Calculated properties

Formula & Symmetry & Case & Theory & Remark & net spin magnetic moment per cell [μB] & Maximum site-projected spin moment [μB] \\
\hline
CsAuCdSe2 & C2/m & neutral Au vacancy, 30-atom cell & GGA-PBEsol & doubtful & 0.360 & 0.083 \\
delafossite CuLaO2 & - & sodium at the lanthanum position, 1/8 substitution & SOGGA & - & 1.995 & 0.159 \\
ilmenite-type NbLiO3 & R-3, rhombohedral & selenium at the niobium position, 1/8 substitution & r²SCAN & - & 1 & 0.149 \\
MgBaS2O8 & R-3, rhombohedral & neutral sulfur-site vacancy, supercell size: 48 atoms & LDA & - & 6 & 1.475 \\
Al5In2As5Sb2 & Cm, monoclinic & neutral antimony-site vacancy (site 2 of 2), supercell size: 42 atoms & LDA & doubtful: the moment doesn't fit the electron count, so bands are partly filled on this k-mesh & 0.879 & 0.186 \\
SnHgCu2Te4 & I-42m, tetragonal & manganese at the mercury position, 1/4 substitution & r²SCAN & doubtful: the moment doesn't fit the electron count, so bands are partly filled on this k-mesh & 4.5 & 4.468 \\
Cu2K3CsP2 & Pm, monoclinic & neutral cesium-site vacancy, supercell size: 32 atoms & r²SCAN & - & 1 & 0.050 \\
Sn4TiS5Se5 & - & phosphorus at the sulfur position (site 1 of 5) in a sheet, 1/10 substitution & r²SCAN & doubtful & 0.333 & 0.081 \\
K2YSbTe4 & P2/m & neutral Y vacancy, 32-atom cell & TM & doubtful: the moment doesn't fit the electron count, so bands are partly filled on this k-mesh & 2.549 & 0.122 \\
ZrNa2F6 & P-31m, trigonal & neutral sodium-site vacancy, supercell size: 27 atoms & r2SCAN+D3(BJ)-ATM & - & 1 & 0.168 \\
black ZnP2 & - & boron at the phosphorus position (site 4 of 4), 1/16 substitution & rVV10 & doubtful: the moment doesn't fit the electron count, so bands are partly filled on this k-mesh & 0.664 & 0.115 \\
cooperite (PtS) & - & molybdenum at the platinum position, 1/16 substitution & LDA & doubtful & 0.391 & 0.196 \\